Computed values

According to HSE06@PBE, GeSiO4 (I41md) has a computed smallest valence-to-conduction band gap at the same k-point of 4.590 eV.

According to r2SCAN, InSc2AlN4 (P2/m) has a G_VRH of 133.6 GPa, a polycrystalline Young's modulus (Hill) of 332.2 GPa, a νH of 0.244, a polycrystalline P-wave velocity of 8.527 km s⁻¹ and a speed of sound (shear waves, polycrystal) of 4.965 km s⁻¹.

At the PET-MAD-S 1.6 (machine-learned potential) level, GaAlPSb (Cm, no. 8) shows a volume per atom of 24.5 Å3/atom.

At the PET-MAD-S 1.6 (machine-learned potential) level, rock-salt hafnium carbide (Fm-3m, no. 225) (under uniaxial strain of -2% in the [001] direction) shows a frequency of the lowest Γ-point optical mode (negative values denote imaginary frequencies) of 398.1 cm-1.

At the PBEsol level, SnSi5 (P3m1, no. 156) (+1.2% (0001) biaxial strain) shows a frequency of the lowest Γ-point optical mode (negative values denote imaginary frequencies) of 64.13 cm-1.

At the PET-MAD-S 1.6 (machine-learned potential) level, Al3Ga2P4As (R3m, no. 160) shows a bulk modulus B of 77 GPa.

According to MACE-MPA-0 (machine-learned potential), CaNiSi2O6 (C2/c) (-2% uniaxial strain along [001]) has a strain energy Es of 2.333 meV per atom and an axial stress under uniaxial loading (tensile positive) of -3.263 GPa.

At the MACE-MPA-0 (machine-learned potential) level, ScLuO3 (P3m1) shows a volume per atom of 12.0 Å3/atom.

At the MACE-MPA-0 (machine-learned potential) level, Na2Hf3Cl8 (R3m, no. 160) (under biaxial strain of +4.5% in the (11-20) plane, other dimensions fixed) shows a strain energy Es of 19.50 meV per atom and an avg. in-plane stress (+ = tension) of 2.424 GPa.

According to PBE0@PBE, In2AlN3 (Imm2, no. 44) has a computed bandgap of 2.17 eV.

According to PBE, a nanosheet of TiSeTe has an electron affinity (EA) of 5.14 eV.

When unstrained ZnS (cubic, F-43m) is measured, the band gap is 3.68 eV (298 K). At the HSE06@PBE level, cubic zinc sulphide (-1% (001) biaxial strain) shows a computed bandgap of 3.41 eV.

According to SevenNet-l3i5 (machine-learned potential), Hf8Al4CN3 (P-3m1, no. 164) has a G_VRH of 62.48 GPa, a polycrystalline Young's modulus (Hill) of 163.8 GPa, a C11 of 214.7 GPa, a C12 of 105.4 GPa, a C13 of 104.6 GPa and a C33 of 242.4 GPa.

At the PBEsol level, TiSi3O8 (C2, no. 5) (remark: doubtful) shows a mh* (harmonic average over directions) of 2.453 mₑ.

At the PBEsol level, Mg4SnSiO8 (F-43m) (-1.6% biaxial strain in the (001) plane) (remark: doubtful) shows a mh* (harmonic average over directions) of 3.040 mₑ.

Experimentally, unstrained CdCl2 (C19, R-3m) has a = 3.86, c = 17.5 Å. Experimentally, unstrained CdCl2 (R-3m) has a density of 4.047 g/cm³ (298 K, specific gravity). At the PBE+D3(BJ) level, cadmium chloride (R-3m, no. 166) (+4.5% (0001) biaxial strain) shows an a of 4.031 Å, a c-axis lattice parameter of 16.65 Å, a density of 3.897 g cm⁻³, a mean nearest-neighbour distance of 2.691 Å, a d_min(Cl–first shell) of 2.691 Å and a d_max from Cl to its first coordination shell of 2.691 Å.